First-principles data

r2SCAN+rVV10 on rescaled rev-vdW-DF2 geometries gives MoSi₂(112) (tetragonal, Si termination) with In on one top-plane Si site (remark: the same calculation in rev-vdW-DF2 missed its lab check on pure metals) a substitution energy (In taken from gaseous InH3 minus 3/2 H2, Si returned to solid Si) of -2.16 eV and a segregation energy (from the like site 4.4 Å deep, negative if this site is favored) of -2.30 eV.